Simulation summary

Task: estimate the transition-state theory on rev-vdW-DF2//r²SCAN+rVV10 (no better than guessing on published processes) result for the initial uptake of bis(ethylcyclopentadienyl)ruthenium after the inhibitor butanal (100 Pa; a full layer wherever it stays) on bare Mo(110) versus methylated amorphous SiO2 (a model of SiOCH), with 2.8 Si-CH3 and 1.4 OH per nm² (precursor at 10 Pa) (remark: this method missed its lab check on sticking probabilities; first steps on ideal surfaces, not a film's selectivity; one patch of a glass that a learned potential made; the slab may have a lower form; this approach missed its lab check on selectivity; uptake on Mo(110) may be too high; uptake on SiOCH may be too high).
Answer: log10 of the uptake rate on Mo(110) over that on SiOCH (250 °C) -11.0 and log10 of the uptake rate on Mo(110) over that on SiOCH (350 °C) -9.9